Calculated properties

* α-cristobalite SiO2(101) surface with 4.9 single silanol groups per nm², band of the Hf-O stretch of OH bonded to Hf (mixed with the bend of OH bonded to Hf; the 3rd highest in wavenumber of 3 such; 2 modes per cell) at the reacting site before the step Hf-O-H* + InMe3 → Hf-O-InMe2* + CH4 (earlier: HfCl4 binds at O-H and loses Cl as HCl, then H2O replaces the grafted group's Cl with OH, releasing HCl (three times)), cell area 1.6 nm²: r²SCAN+rVV10 (remark: not checked against measurements) IR intensity per cell with the field normal to the surface 14 km/mol
* Si(001)-2×1 surface without adsorbates, band of the Si-H stretch of SiH bonded to three Si (one mode per cell) at the reacting site after the step SnH4(g) → SnH3* + H* (at the two atoms of one dimer (bare Si and bare Si)), cell area 2.4 nm²: PBEsol (remark: not checked against measurements; the product may have lower forms) IR intensity per cell with the field normal to the surface 8.3 km/mol
* bare iridium (111) substrate, band of the antisymmetric deformation of CH3 bonded to N (the lower in wavenumber of 2 such; one mode per cell) at the reacting site after the step SiMe3* → SiMe2* + Me* (earlier: SiMe3(NMe2) dissociates at its bond to NMe2), cell area 1.0 nm²: r²SCAN+rVV10 (remark: not checked against measurements; the product may have lower forms) IR intensity per cell with the field normal to the surface 0.0 km/mol
* bare rhodium (111) substrate, band of the antisymmetric Rh-N stretch of N bonded to two C and two Rh (mixed with the skeletal bend at N bonded to two C and two Rh; one mode per cell) at the reacting site before the step NMe2* + H* → HNMe2 (earlier: HNMe2 dissociates at a bond to H), cell area 1.0 nm²: PBEsol (remark: not checked against measurements) IR intensity per cell with the field normal to the surface 0.0 km/mol
* β-Si3N4(0001) covered with NH2 (6.0 nm⁻²) and NH (6.0 nm⁻²), band of the scissor of CH2 bonded to C and N (mixed with the antisymmetric deformation of CH3 bonded to C; the higher in wavenumber of 2 such; one mode per cell) at the reacting site before the step N-Hf(NH2)(NEtMe)2* + NH3 → N-Hf(NH2)2(NEtMe)* + HNEtMe (earlier: Hf(NEtMe)4 binds at N-H and loses NEtMe as HNEtMe, then NH3 replaces the grafted group's NEtMe with NH2, releasing HNEtMe), cell area 1.5 nm²: rev-vdW-DF2 (remark: not checked against measurements) IR intensity per cell with the field normal to the surface 0.2 km/mol
* amorphous InGaZnO4 with 6.9 OH/nm², band of the bend of OH bonded to Ga (one mode per cell) at the reacting site before the step O-H* + Si2Cl6 → O-Si(SiCl3)Cl2* + HCl (SiCl3 = trichlorosilyl), cell area 1.2 nm²: PBEsol (remark: not checked against measurements; one small patch, and a learned potential made the glass; rough, from few k-points) sum of the two in-plane components of the infrared intensity per cell 91 km/mol
* bare ruthenium (0001) substrate, band of the bend of CH bonded to two C (mixed with the bend of CH bonded to two C and Ru; one mode per cell) at the reacting site before the step C5H5* + H* → CpH (earlier: CpH dissociates at a bond to H), cell area 1.0 nm²: rev-vdW-DF2 (remark: not checked against measurements) IR intensity per cell with the field normal to the surface 0.2 km/mol
* hydroxylated α-Al2O3(0001), with 15.3 bridging OH per nm², band of the Si-O stretch of O bonded to two Al and Si (one mode per cell) at the reacting site after the step O-H* + SiPh(OMe)3 → O-SiPh(OMe)2* + MeOH, 1.4 nm² cell: PBEsol (remark: not checked against measurements; the product may have lower forms) IR intensity per cell with the field normal to the surface 150 km/mol